First-principles data

- intermetallic Ti3Ru2Ir (I4/mmm): LDA calculated energy band gap 0.00 eV
- Pt6GaGe (platinum gallium germanide) (I-42m), +1.6% (001) biaxial strain: HSE06 average DOS within approximately ±0.2 eV of the Fermi level 0.389 states/eV per atom, energy difference ΔE with respect to the unstrained lattice 4.931 meV/atom, average in-plane normal stress (+ tensile, − compressive) 3.349 GPa
- Ba2Y2Sn2O (barium yttrium tin oxide) (I4/mmm): MACE-MPA-0+D3(BJ) (machine-learned potential) formation enthalpy -1.50 eV per atom
- intermetallic Fe2Pd7 (P-62m): PBEsol average DOS within approximately ±0.2 eV of the Fermi level 0.725 states/eV per atom, spin polarization near EF -41.19 %, largest single-site spin moment (m_max) 3.154 μB
- CuAl3In2Se8 (copper aluminum indium selenide) (P-4): PET-OMat-S (machine-learned potential) V/N 26.4 A^3/atom
- Li2TiBr6 (lithium titanium bromide) (P-31m): r²SCAN+D3(BJ) V/N 25.0 A^3/atom
- Sr2HfBiO6 (R3): PBEsol V/N 14.6 A^3/atom
- V2SnPt2S10 (vanadium tin platinum sulfide) (Cm), keeping the V2SnPt2Se10 lattice: HSE06+D3(BJ) net magnetic moment μ 0.13 μB/atom
- C6H12O6Re2S2 (P-1), at 2 GPa: rVV10 (remark: doubtful) electron effective mass m* 2.67 mₑ
- NbIrSi (niobium iridium silicide) (P-62m): WC (remark: doubtful: it includes the strain energy of another functional's geometry) formation enthalpy -0.78 eV per atom
- CAsF5N2OSe2 (P21/c): HSE06+D3 D_calc 3.417 g cm⁻³, average nearest-neighbor distance ⟨dNN⟩ 1.624 Å, a-axis length 8.151 Å, b lattice parameter 10.43 Å, unit cell dimension c 10.02 Å, lattice parameter β (conventional cell) 118.9 °
- intermetallic TiFe3Ga2 (P4/mmm): PET-OMat-S (machine-learned potential) VRH shear modulus G 72.75 GPa, modulus of elasticity (Hill average) 186.0 GPa, elastic tensor component C11 203.0 GPa, elastic tensor component C12 98.53 GPa, elastic tensor component C13 107.7 GPa, elastic tensor component C33 228.4 GPa
- BSe (F-43m): RPA@r²SCAN formation enthalpy 0.91 eV per atom
- Sc3CoIn (P63/mmc), -2.4% uniaxial strain along [1-100]: r²SCAN-L average DOS within approximately ±0.2 eV of the Fermi level 0.931 states/eV per atom
- SnGe11Si2 (R3m): PET-OMat-S (machine-learned potential) formation enthalpy 0.03 eV per atom
- intermetallic IrRh2Co2Ni3 (Fmmm): PBEsol average DOS within approximately ±0.2 eV of the Fermi level 1.361 states/eV per atom, spin polarization near EF -28.63 %, largest single-site spin moment (m_max) 1.543 μB